First-principles data

cubic LiPtIn$_{2}$ (Fm$\bar{3}$m, cubic)
functional: r2SCAN
N(E) within ~0.2 eV of E$_{F}$: 0.231 states/eV per atom
mean Fermi speed: 11.77 10⁵ m/s

hexagonal TaWMo$_{2}$C$_{4}$ (P$\bar{6}$m2, hexagonal), +3% strain along the [1$\bar{1}$00] axis, no transverse cell relaxation
functional: PBEsol
N(E) within ~0.2 eV of E$_{F}$: 0.304 states/eV per atom
E(ε) − E(0): 11.18 meV/atom
uniaxial stress (+ tensile, − compressive): 10.71 GPa

PbSi4 (Cm), on the lattice of SnSi4
functional: r2SCAN
N(E) within ~0.2 eV of E$_{F}$: 0.108 states/eV per atom

cubic lanthanum monoselenide (LaSe) (Fm$\bar{3}$m, cubic), in the unit cell of LaTe
functional: PW91
N(E) within ~0.2 eV of E$_{F}$: 0.854 states/eV per atom
mean Fermi speed: 5.009 10⁵ m/s

orthorhombic TiHfSi$_{4}$ (F222, orthorhombic), in the unit cell of TiVSi$_{4}$
functional: PBE
N(E) within ~0.2 eV of E$_{F}$: 0.314 states/eV per atom

orthorhombic WMoN$_{2}$ (Pmma, orthorhombic), -1.2% (010) biaxial strain
functional: PBE
N(E) within ~0.2 eV of E$_{F}$: 0.412 states/eV per atom
E(ε) − E(0): 7.121 meV/atom
mean in-plane normal stress in the tension-positive convention: -9.281 GPa

BiNiO3 (P4mm)
functional: PBEsol
N(E) within ~0.2 eV of E$_{F}$: 0.316 states/eV per atom

cubic nickel selenide (NiSe) (Fm$\bar{3}$m, cubic), +1% (001) biaxial strain
functional: PBEsol
N(E) within ~0.2 eV of E$_{F}$: 0.738 states/eV per atom
mean Fermi speed: 6.964 10⁵ m/s
E(ε) − E(0): 2.432 meV/atom
mean in-plane normal stress in the tension-positive convention: 2.728 GPa

WTi3C4 (R-3m), +2% biaxial strain in the (0001) plane
functional: SCAN
N(E) within ~0.2 eV of E$_{F}$: 0.258 states/eV per atom

In2Cu (Fm-3m), at 20 GPa, started as I4/mmm
functional: PBE+D3(BJ)
N(E) within ~0.2 eV of E$_{F}$: 0.267 states/eV per atom
mean Fermi speed: 13.42 10⁵ m/s
enthalpy difference with respect to the Fm$\bar{3}$m structure: 0.00 meV/atom

monoclinic Ni$_{3}$Sn$_{2}$Sb$_{2}$ (C2/m, monoclinic), +2% (100) biaxial strain
functional: PBE
N(E) within ~0.2 eV of E$_{F}$: 0.435 states/eV per atom

SrSi2 (P-3m1)
functional: r2SCAN
N(E) within ~0.2 eV of E$_{F}$: 0.172 states/eV per atom

rhombohedral Ti$_{4}$CrC$_{5}$ (R$\bar{3}$m, rhombohedral), -1% (0001) biaxial strain
functional: LAK
N(E) within ~0.2 eV of E$_{F}$: 0.240 states/eV per atom
spin polarization ratio near the Fermi energy: 49.44 %
largest local magnetic moment (spin contribution): 2.052 μB

trigonal Fe$_{3}$Co$_{2}$Pt (P$\bar{3}$m1, trigonal)
functional: optB86b-vdW
N(E) within ~0.2 eV of E$_{F}$: 1.079 states/eV per atom
spin polarization ratio near the Fermi energy: -74.26 %
largest local magnetic moment (spin contribution): 2.718 μB

CoNi2TiAl4 (Pmmm), on the lattice of CoNi2CuAl4
functional: PBEsol
N(E) within ~0.2 eV of E$_{F}$: 0.610 states/eV per atom

CsCl-type TiRu, +1.2% uniaxial strain parallel to [110]
functional: PBE
N(E) within ~0.2 eV of E$_{F}$: 0.257 states/eV per atom
mean Fermi speed: 7.011 10⁵ m/s
E(ε) − E(0): 1.451 meV/atom
uniaxial stress (+ tensile, − compressive): 2.969 GPa